1. Na₂BaPa₂O₇ [I4/mmm, No. 139]: r²SCAN volume 16.4 Å³/atom
2. AcMnCuH6 [P-6m2]: r²SCAN volume 9.7 Å³/atom